DFT results

Formula & Symmetry & Theory & Result \\
\hline
tetragonal Li$_{5}$MgIn$_{2}$ & I4/mmm & r²SCAN & average volume per atom 18.9 Å³/atom \\
hexagonal Sc$_{6}$FeSb$_{2}$ & P$\bar{6}$2m & r2SCAN, with independent particles & film extinction coefficient at 365 nm 2.20; n$_{film}$(365 nm) 2.55 \\
monoclinic LaSnF$_{7}$ & P2$_{1}$/c & r²SCAN & calculated VBM–CBM gap 6.45 eV \\
hexagonal LiYGe & P$\bar{6}$2m & r²SCAN & density 4.56 g cm⁻³; ΔE vs. competing phases -88 meV atom⁻¹; cohesive energy of the solid 4.02 eV per atom; D(E$_{F}$) 0.04 per eV per atom \\